{"formula": "MgFeAlS₄", "sg": "P3m1, No. 156", "xc": "r2SCAN+rVV10", "formation enthalpy [eV atom⁻¹]": -1.08}
{"formula": "HgMnS₂", "sg": "Pna2₁, No. 33", "xc": "r²SCAN", "formation enthalpy [eV atom⁻¹]": -0.66}
{"formula": "BaCu₄N₂", "sg": "C2/m, No. 12", "xc": "r²SCAN", "formation enthalpy [eV atom⁻¹]": -0.18}
{"formula": "Zr₂Ge₃", "sg": "Pmma, No. 51", "xc": "r²SCAN", "formation enthalpy [eV atom⁻¹]": -0.72}
{"formula": "Ba₃Cu₂O₅", "sg": "Cmcm, No. 63", "xc": "r²SCAN", "formation enthalpy [eV atom⁻¹]": -2.06}
{"formula": "AgSbTe", "sg": "P2/c, No. 13", "xc": "r2SCAN+rVV10", "formation enthalpy [eV atom⁻¹]": -0.01}
{"formula": "ZrSeF₂", "sg": "P2/m, No. 10", "xc": "r2SCAN+rVV10", "formation enthalpy [eV atom⁻¹]": -3.07}
{"formula": "HfTi₂O₆", "sg": "C2/c, No. 15", "xc": "r²SCAN", "formation enthalpy [eV atom⁻¹]": -3.46}
{"formula": "Nb₂MoZn₆", "sg": "P6₃/mmc, No. 194", "xc": "r²SCAN", "formation enthalpy [eV atom⁻¹]": -0.19}
{"formula": "Mn₂FeS₃", "sg": "P6₃/mcm, No. 193", "xc": "r²SCAN", "formation enthalpy [eV atom⁻¹]": -0.84}
{"formula": "Cs₂NaInBi₂", "sg": "Ibam, No. 72", "xc": "HSEsol", "formation enthalpy [eV atom⁻¹]": -0.51}
{"formula": "Fe₃CoN", "sg": "P4/mmm, No. 123", "xc": "r²SCAN", "formation enthalpy [eV atom⁻¹]": -0.04}
{"formula": "HfZr₂C", "sg": "R3̄m, No. 166", "xc": "r²SCAN", "formation enthalpy [eV atom⁻¹]": -0.54}
{"formula": "SrCu3SbO5", "sg": "P21", "xc": "r²SCAN", "formation enthalpy [eV atom⁻¹]": -1.44}
{"formula": "La₅Cu₅O₁₃", "sg": "P4/m, No. 83", "xc": "r2SCAN+U", "formation enthalpy [eV atom⁻¹]": -2.40}
{"formula": "CoAlB₃O₇(OH)", "sg": "Fmm2, No. 42", "xc": "r²SCAN", "formation enthalpy [eV atom⁻¹]": -2.26}
{"formula": "Y2ZrTe5", "sg": "C2/m", "xc": "r2SCAN+rVV10", "formation enthalpy [eV atom⁻¹]": -1.39}
{"formula": "V₂O₅ (divanadium pentoxide)", "sg": "Fdd2, No. 43", "xc": "r2SCAN+rVV10", "formation enthalpy [eV atom⁻¹]": -2.42, "measured": "V2O5 (Pmmn): formation enthalpy -373 kcal/mol (298 K)"}
{"formula": "Mn₂PtO₆", "sg": "P4₂/mnm, No. 136", "xc": "r²SCAN", "formation enthalpy [eV atom⁻¹]": -1.54}
{"formula": "Ag₃Ga₂P₃", "sg": "P1, No. 1", "xc": "r2SCAN+rVV10", "formation enthalpy [eV atom⁻¹]": -0.19}
{"formula": "Ca₃Cu₄O₇", "sg": "Cmmm, No. 65", "xc": "r2SCAN+U", "formation enthalpy [eV atom⁻¹]": -1.86}
{"formula": "Ir₃InB₂", "sg": "P6̄2m, No. 189", "xc": "r²SCAN", "formation enthalpy [eV atom⁻¹]": -0.27}
{"formula": "LiBiS₂", "sg": "Pnnm, No. 58", "xc": "r2SCAN+rVV10", "formation enthalpy [eV atom⁻¹]": -0.82}
{"formula": "SrCoSb₂S₅", "sg": "P1̄, No. 2", "xc": "r²SCAN", "formation enthalpy [eV atom⁻¹]": -0.77}
{"formula": "Mn₂Ti₃N₅", "sg": "P4/nmm, No. 129", "xc": "r²SCAN", "formation enthalpy [eV atom⁻¹]": -1.38}
{"formula": "Cu₃FeGaRh₃O₉", "sg": "P3m1, No. 156", "xc": "r2SCAN+U", "formation enthalpy [eV atom⁻¹]": -1.17}
{"formula": "La₂WO₅(O₂)", "sg": "P2₁2₁2₁, No. 19", "xc": "r2SCAN+rVV10", "formation enthalpy [eV atom⁻¹]": -2.94}
{"formula": "NiMnS₂", "sg": "P6₃mc, No. 186", "xc": "r2SCAN+rVV10", "formation enthalpy [eV atom⁻¹]": -0.79}
{"formula": "Cs5KAsI3", "sg": "C2/m", "xc": "r2SCAN+rVV10", "formation enthalpy [eV atom⁻¹]": -1.23}
{"formula": "Ti5Co2B12", "sg": "Immm", "xc": "r²SCAN", "formation enthalpy [eV atom⁻¹]": -0.92}
{"formula": "Ta₃CoB₄", "sg": "Pmmm, No. 47", "xc": "r²SCAN", "formation enthalpy [eV atom⁻¹]": -0.71}
{"formula": "HfV₄O₆", "sg": "Pnma, No. 62", "xc": "r2SCAN+U", "formation enthalpy [eV atom⁻¹]": -2.57}